First-principles data

According to DFT (r2SCAN), BAl2P2As (#44) has an E_f of -0.45 eV/atom.
According to optB86b-vdW, IrRhCo2 (#8) (remark: doubtful: it includes the strain energy of another functional's geometry) has an E_f of 0.05 eV/atom.
According to MACE-MPA-0+D3(BJ) (machine-learned potential), Sn4S5Se3 (#6) (Pm site ordering, fraction of unlike pairs = 33%) has an E_f of -0.49 eV/atom.
According to DFT (r2SCAN), Sn5Te4 (I4/mmm) has an E_f of -0.01 eV/atom.